Within r²SCAN on HSE06 geometries, Nb_i in diamond cubic elemental silicon in Fd-3m, cubic (charge +2, spin 3/2, about Td symmetry, nucleus: Si with 4 Si at 2.34 to 2.44 Å and 1 Nb at 2.49 Å, 2.49 Å from the atom with the most spin, mean of 4 alike) (remark: sensitive to the k-mesh) is found to have a N↑ − N↓ in the atom's Voronoi cell of 0.061 electrons.